Simulation summary

We ran r²SCAN on Mg3Sn3Zn (#65) and found that its 450 nm reflectance is 70 %, its 550 nm reflectance is 68 %, its 633 nm reflectance is 76 % and its 650 nm reflectance is 79 %.
We ran r²SCAN on barium zincate (#166) and found that its average Bader charge of Ba is 1.60 e, its average Bader charge of Zn is 1.01 e and its average Bader charge of O is -1.31 e.
When CrMg3Rh4 (#123) is calculated with r2SCAN + spin-orbit coupling, the MAE density is -0.49 MJ/m³ and the magnetocrystalline anisotropy energy is -0.35 meV per magnetic atom.
When Nb2Ta3W3 (#71) is calculated with r²SCAN, the elastic tensor component C44 is 40.6 GPa, the elastic tensor component C55 is 66.2 GPa and the elastic tensor component C66 is 82.2 GPa.